With r²SCAN+U, we obtain for W3Si2O12 [No. 15] a bulk modulus of 95 GPa.
Calculations on LaCu4P3 [P4/nmm] with r2SCAN meta-GGA yield a bulk modulus of 115 GPa.
Calculations on Ga2Se5 [No. 87] with r²SCAN+rVV10 yield a bulk modulus of 30 GPa.
With r2SCAN meta-GGA, we obtain for Zr6N5 [No. 12] a bulk modulus of 231 GPa.
With r2SCAN meta-GGA, we obtain for Cu2ZnGeTeS3 [No. 8] a bulk modulus of 73 GPa.
Calculations on TlPbIn6O12 [No. 148] with r2SCAN meta-GGA yield a bulk modulus of 152 GPa.
With r2SCAN meta-GGA, we obtain for In3AlSe4 [P3m1] a bulk modulus of 20 GPa.
With r²SCAN+rVV10, we obtain for Pb2GeS4 [No. 4] a bulk modulus of 28 GPa.